DFT results

[DFT-r2SCAN] regular Si-Si bond with added F near the interface of Si4O5N2 on Si(001), distance from interface 1 into the Si: 1.0 Å (remark: one site in one model; not checked against measurements): defect passivation energy with chemical potentials set by F2 molecules (Fermi energy at Si midgap, negative if exothermic) = -3.68 eV, reaction energy for passivation by HF with release of 1/2 H2 (E_F at Si mid-gap, negative = exothermic) = -0.87 eV
[DFT-HSE06] oxygen-vacancy–fluorine complex near the interface of an amorphous HfO2 film on amorphous InGaZnO4, at a depth of 0.8 Å in amorphous InGaZnO4 from interface 1 (remark: one site in one model; a nearby site is lower; a lower state of another sort isn't counted; includes a wider rearrangement of the stack; a lower structure may be missing; not checked against measurements): reaction energy of passivation with F2 as the atomic reservoir, E_F at midgap of amorphous InGaZnO4 (negative if exothermic) = -1.77 eV, reaction energy of passivation by HF with release of 1/2 H2, Fermi level at midgap of amorphous InGaZnO4 (negative = exothermic) = 1.13 eV
[DFT-HSE06] near-interface O vacancy with 2 incorporated F atoms in an amorphous Al2O3/bixbyite In2O3(001) stack, at a depth of 0.1 Å in amorphous Al2O3 from interface 1 (remark: one site in one model; a nearby site is lower; a lower state of another sort isn't counted; a lower structure may be missing; not checked against measurements): reaction energy ΔE for passivation with a reservoir of F2 molecules and the Fermi level in the middle of the bixbyite In2O3 band gap (exothermic if ΔE < 0) = -5.06 eV, passivation reaction energy (negative if exothermic) from 2 HF, releasing H2 (Fermi level at mid-gap of bixbyite In2O3) = 0.75 eV
[HISS] an O vacancy with added F near the interface of Al2O3 on GaN(0001), 0.8 Å into the amorphous Al2O3 from interface 1, the Ga face, (0001), of GaN against Al2O3 (remark: one site in one model; a lower structure may be missing; not checked against measurements): ΔE(passivation) with F2 molecules as the source or sink of atoms, for ε_F at midgap in GaN (negative values exothermic) = -5.46 eV, passivation reaction energy (negative if exothermic) from HF, releasing 1/2 H2 (Fermi level at mid-gap of GaN) = -2.42 eV
[DFT-r2SCAN] an O vacancy with added F near the interface of amorphous HfO2 on amorphous InGaZn4O7, 0.2 Å into the amorphous HfO2 from interface 1 (remark: one site in one model; the defect moves or rebonds away from this site; a lower structure may be missing; not checked against measurements): reaction energy of passivation with F2 as the atomic reservoir, E_F at midgap of amorphous InGaZn4O7 (negative if exothermic) = -1.73 eV, reaction energy of passivation by HF with release of 1/2 H2, Fermi level at midgap of amorphous InGaZn4O7 (negative = exothermic) = 1.09 eV
[HISS] oxygen vacancy with 2 incorporated fluorine atoms near the interface of amorphous SiO2 on amorphous InGaZnO4, at a depth of 1.6 Å in amorphous SiO2 from interface 1 (remark: one site in one model; not checked against measurements): reaction energy of passivation with F2 as the atomic reservoir, E_F at midgap of amorphous InGaZnO4 (negative if exothermic) = -5.02 eV, energy of the passivation reaction with 2 HF that releases H2 (negative = exothermic), E_F at midgap of amorphous InGaZnO4 = 1.06 eV
[HISS] a C dangling bond (backed by three Si) with added F near the interface of SiO2 on the polar faces of 4H-SiC, 0.9 Å into the 4H-SiC from interface 2, the C face, (000-1), of 4H-SiC against SiO2 (remark: one site in one model; the site was built around H, so may be tight; a lower structure may be missing; not checked against measurements): reaction energy ΔE for passivation with F2 molecules as the atom reservoir (ΔE < 0 if exothermic, E_F at midgap in 4H-SiC) = -2.70 eV, passivation reaction energy (negative if exothermic) from HF, releasing 1/2 H2 (Fermi level at mid-gap of 4H-SiC) = 0.34 eV
[DFT-r2SCAN] O vacancy with added F near the Al2O3/Si(001) interface, 0.2 Å into the amorphous Al2O3 from interface 1, the upper (001) face of Si against Al2O3 (remark: one site in one model; not checked against measurements): defect passivation energy with chemical potentials set by F2 molecules (Fermi energy at Si midgap, negative if exothermic) = -3.59 eV, reaction energy for passivation by HF with release of 1/2 H2 (E_F at Si mid-gap, negative = exothermic) = -0.77 eV
[DFT-r2SCAN] oxygen vacancy with 2 incorporated fluorine atoms near the interface of amorphous Al2O3 on amorphous InGaZnO4, at a depth of 2.0 Å in amorphous Al2O3 from interface 2 (remark: one site in one model; a lower structure may be missing; not checked against measurements): reaction energy of passivation with F2 as the atomic reservoir, E_F at midgap of amorphous InGaZnO4 (negative if exothermic) = -5.86 eV, energy of the passivation reaction with 2 HF that releases H2 (negative = exothermic), E_F at midgap of amorphous InGaZnO4 = -0.22 eV
[DFT-r2SCAN] O vacancy with added F near the interface of SiO2 on the polar faces of GaN, GaN(0001)/a-SiO2, Ga face, interface 1, distance 0.7 Å into a-SiO2 (remark: one site in one model; not checked against measurements): ΔE(passivation) with F2 molecules as the source or sink of atoms, for ε_F at midgap in GaN (negative values exothermic) = -5.71 eV, passivation reaction energy (negative if exothermic) from HF, releasing 1/2 H2 (Fermi level at mid-gap of GaN) = -2.89 eV
[DFT-HSE06] F-decorated dangling bond on an As atom bonded to two Ga and one In near the interface between Al2O3 and the In0.5Ga0.5As(110) substrate, interface 1 (upper (110) face of In0.5Ga0.5As under Al2O3), 0.6 Å into In0.5Ga0.5As (remark: one site in one model; the defect moves or rebonds away from this site; the site was built around H, so may be tight; a lower structure may be missing; the passivant doesn't stay bonded at the defect; not checked against measurements): ΔE(passivation) with F2 molecules as the source or sink of atoms, for ε_F at midgap in In0.5Ga0.5As (negative values exothermic) = -3.96 eV, passivation reaction energy (negative if exothermic) from HF, releasing 1/2 H2 (Fermi level at mid-gap of In0.5Ga0.5As) = -1.05 eV
[DFT-HSE06] Si dangling bond (backed by three O) with added F near the interface of SiO2 on Si(001) (model 4), at a depth of 3.3 Å in amorphous SiO2 from interface 1 (remark: one site in one model; its depth differs with its charge; the site was built around H, so may be tight; a lower structure may be missing; not checked against measurements): defect passivation energy with chemical potentials set by F2 molecules (Fermi energy at Si midgap, negative if exothermic) = -5.87 eV, reaction energy for passivation by HF with release of 1/2 H2 (E_F at Si mid-gap, negative = exothermic) = -2.96 eV
[DFT-HSE06] trivalent germanium center (three Ge-Ge back bonds) plus added fluorine near the (001) Ge/Al2O3 boundary, 0.5 Å deep in Ge, interface 2, bottom Ge(001)/Al2O3 interface (remark: one site in one model; the site was built around H, so may be tight; a lower structure may be missing; the defect moves or rebonds away from this site; not checked against measurements): defect passivation energy with chemical potentials set by F2 molecules (Fermi energy at Ge midgap, negative if exothermic) = -3.28 eV, reaction energy for passivation by HF with release of 1/2 H2 (E_F at Ge mid-gap, negative = exothermic) = -0.37 eV
[DFT-HSE06] an O vacancy with added F near the interface of amorphous HfO2 on amorphous In3GaZn2O8, 6.4 Å into the amorphous In3GaZn2O8 from interface 1 (remark: one site in one model; a lower structure may be missing; not checked against measurements): reaction energy of passivation with F2 as the atomic reservoir, E_F at midgap of amorphous In3GaZn2O8 (negative if exothermic) = -2.40 eV, reaction energy of passivation by HF with release of 1/2 H2, Fermi level at midgap of amorphous In3GaZn2O8 (negative = exothermic) = 0.51 eV
[DFT-r2SCAN] O vacancy with added 2 F near the interface of HfO2 on Si(001), 0.3 Å into the amorphous HfO2 from interface 1, the upper (001) face of Si against HfO2 (remark: one site in one model; the defect moves or rebonds away from this site; a nearby site is lower; not checked against measurements): defect passivation energy with chemical potentials set by F2 molecules (Fermi energy at Si midgap, negative if exothermic) = -8.77 eV, passivation reaction energy (negative if exothermic) from 2 HF, releasing H2 (Fermi level at mid-gap of Si) = -3.13 eV
[DFT-r2SCAN] O vacancy with added F near the interface of HfO2/SiO2 on Si0.75Ge0.25(001) strained to Si, 0.1 Å deep in amorphous SiO2, taking interface 1, its contact with the top (001) face of Si0.75Ge0.25, as the origin (remark: one site in one model; not checked against measurements): ΔE(passivation) with F2 molecules as the source or sink of atoms, for ε_F at midgap in Si0.75Ge0.25 (negative values exothermic) = -3.33 eV, passivation reaction energy (negative if exothermic) from HF, releasing 1/2 H2 (Fermi level at mid-gap of Si0.75Ge0.25) = -0.51 eV
[HISS] oxygen-vacancy–fluorine complex near the interface of an amorphous HfO2 film on amorphous In2O3, at a depth of 2.4 Å in amorphous In2O3 from interface 1 (remark: one site in one model; a lower structure may be missing; not checked against measurements): reaction energy of passivation with F2 as the atomic reservoir, E_F at midgap of amorphous In2O3 (negative if exothermic) = -2.83 eV, reaction energy of passivation by HF with release of 1/2 H2, Fermi level at midgap of amorphous In2O3 (negative = exothermic) = 0.21 eV
[HISS] oxygen vacancy with 2 incorporated fluorine atoms near the interface of amorphous Al2O3 on amorphous InGaZn4O7, at a depth of 0.2 Å in amorphous Al2O3 from interface 1 (remark: one site in one model; a nearby site is lower; a lower state of another sort isn't counted; a lower structure may be missing; not checked against measurements): reaction energy of passivation with F2 as the atomic reservoir, E_F at midgap of amorphous InGaZn4O7 (negative if exothermic) = -5.93 eV, energy of the passivation reaction with 2 HF that releases H2 (negative = exothermic), E_F at midgap of amorphous InGaZn4O7 = 0.15 eV
[DFT-r2SCAN] oxygen-vacancy–fluorine complex near the interface of an amorphous Al2O3 film on amorphous In3GaZn2O8, at a depth of 0.4 Å in amorphous In3GaZn2O8 from interface 1 (remark: one site in one model; a lower structure may be missing; not checked against measurements): reaction energy of passivation with F2 as the atomic reservoir, E_F at midgap of amorphous In3GaZn2O8 (negative if exothermic) = -3.19 eV, reaction energy of passivation by HF with release of 1/2 H2, Fermi level at midgap of amorphous In3GaZn2O8 (negative = exothermic) = -0.37 eV
[HISS] trivalent germanium center (three Ge-Ge back bonds) plus added fluorine near the (001) Ge/HfO2 boundary, 0.6 Å deep in Ge, interface 2, bottom Ge(001)/HfO2 interface (remark: one site in one model; the site was built around H, so may be tight; a lower structure may be missing; the passivant also bonds to other atoms; not checked against measurements): defect passivation energy with chemical potentials set by F2 molecules (Fermi energy at Ge midgap, negative if exothermic) = -4.09 eV, reaction energy for passivation by HF with release of 1/2 H2 (E_F at Ge mid-gap, negative = exothermic) = -1.05 eV
[DFT-HSE06] oxygen-vacancy–fluorine complex near the interface of an amorphous HfO2 film on amorphous InGa3Zn2O8, at a depth of 2.0 Å in amorphous HfO2 from interface 1 (remark: one site in one model; includes a wider rearrangement of the stack; a lower structure may be missing; not checked against measurements): reaction energy of passivation with F2 as the atomic reservoir, E_F at midgap of amorphous InGa3Zn2O8 (negative if exothermic) = -1.83 eV, reaction energy of passivation by HF with release of 1/2 H2, Fermi level at midgap of amorphous InGa3Zn2O8 (negative = exothermic) = 1.07 eV
[DFT-HSE06] O vacancy with added F near the interface of SiO2 on Si0.75Ge0.25(001) strained to Si, at a depth of 1.8 Å in amorphous SiO2 from interface 1 (remark: one site in one model; its depth differs with its charge; not checked against measurements): ΔE(passivation) with F2 molecules as the source or sink of atoms, for ε_F at midgap in Si0.75Ge0.25 (negative values exothermic) = -3.61 eV, passivation reaction energy (negative if exothermic) from HF, releasing 1/2 H2 (Fermi level at mid-gap of Si0.75Ge0.25) = -0.71 eV
[DFT-r2SCAN] a Si dangling bond (backed by two Si and one O) with added F near the interface of HfO2/SiO2 on Si(001), 0.6 Å into the Si from interface 1, the upper (001) face of Si against SiO2 (remark: one site in one model; the site was built around H, so may be tight; a lower structure may be missing; not checked against measurements): defect passivation energy with chemical potentials set by F2 molecules (Fermi energy at Si midgap, negative if exothermic) = -5.28 eV, reaction energy for passivation by HF with release of 1/2 H2 (E_F at Si mid-gap, negative = exothermic) = -2.47 eV
[HSE06+D3(BJ)] Se vacancy with added F near the interface of amorphous HfO2 on monolayer WSe2, 1.6 Å from interface 1 in monolayer WSe2 (remark: one site in one model; includes a wider rearrangement of the stack; its depth differs with its charge; not checked against measurements): passivation reaction energy (negative if exothermic) exchanging atoms with F2 molecules (Fermi level at mid-gap of monolayer WSe2) = -4.47 eV, passivation reaction energy (negative if exothermic) from HF, releasing 1/2 H2 (Fermi level at mid-gap of monolayer WSe2) = -1.57 eV
[HISS] a Ge dangling bond (backed by two Si and one Ge) with added F near the interface of SiO2 on relaxed Si0.25Ge0.75(001), 1.4 Å into the Si0.25Ge0.75 from interface 1 (remark: one site in one model; the site was built around H, so may be tight; a lower structure may be missing; not checked against measurements): ΔE(passivation) with F2 molecules as the source or sink of atoms, for ε_F at midgap in Si0.25Ge0.75 (negative values exothermic) = -4.02 eV, passivation reaction energy (negative if exothermic) from HF, releasing 1/2 H2 (Fermi level at mid-gap of Si0.25Ge0.75) = -0.98 eV